Simulation summary

| formula | space group | case | functional | Bader charge on Ni for defect charge state q = 0 [e] | Bader charge on Ni for defect charge state q = -1 [e] | Bader charge on Ni for defect charge state q = -2 [e] |
|---|---|---|---|---|---|---|
| GaAlSb2 | P-4m2 | point defect Ni_Ga, an ordered alloy | r²SCAN+rVV10 | 0.07 | 0.05 | -0.08 |